Calculated properties

Hf3VSe8 (R-3m)
functional: r²SCAN+rVV10
ρλ along the worst axis: 954 ×10⁻¹⁶ Ω m²
transport spin polarization Pt: 26 %

MgPd8Sb2 (Immm)
functional: r²SCAN
ρλ along the worst axis: 22.8 ×10⁻¹⁶ Ω m²

Fe4Pt5Ga (P4/mmm)
functional: r²SCAN
ρλ along the worst axis: 34.7 ×10⁻¹⁶ Ω m²

CaMg2Pt (Cmcm)
functional: r²SCAN
ρλ along the worst axis: 18.4 ×10⁻¹⁶ Ω m²

Ni2B (Fddd)
functional: r²SCAN
ρλ along the worst axis: 16.5 ×10⁻¹⁶ Ω m²

Ba2In3Ga (Cm)
functional: r²SCAN
ρλ along the worst axis: 86.3 ×10⁻¹⁶ Ω m²

YSc2Pt (Cmcm)
functional: r²SCAN
ρλ along the worst axis: 26.7 ×10⁻¹⁶ Ω m²

MnPd2Cu (I4/mmm)
functional: r²SCAN
ρλ along the worst axis: 13.4 ×10⁻¹⁶ Ω m²

TiNiRuZn (Pmmm)
functional: r²SCAN
ρλ along the worst axis: 38.0 ×10⁻¹⁶ Ω m²

SrPdCuP2 (I-4m2)
functional: r²SCAN
ρλ along the worst axis: 19.9 ×10⁻¹⁶ Ω m²

YCr4Fe8 (I4/mmm)
functional: r²SCAN
ρλ along the worst axis: 19.7 ×10⁻¹⁶ Ω m²
transport spin polarization Pt: 30 %

PdCuGa (C2/m)
functional: r²SCAN
ρλ along the worst axis: 13.6 ×10⁻¹⁶ Ω m²

Y2RhPt3Ga4 (P-4m2)
functional: r²SCAN
ρλ along the worst axis: 17.6 ×10⁻¹⁶ Ω m²

BaMg4Zn9 (I4/mcm)
functional: r²SCAN
ρλ along the worst axis: 37.8 ×10⁻¹⁶ Ω m²

La4Zn3Sb8 (I-42m)
functional: r²SCAN+rVV10
ρλ along the worst axis: 158 ×10⁻¹⁶ Ω m²

Sr2Ca3Si4 (P21/c)
functional: r²SCAN
ρλ along the worst axis: 65.4 ×10⁻¹⁶ Ω m²
transport spin polarization Pt: 4 %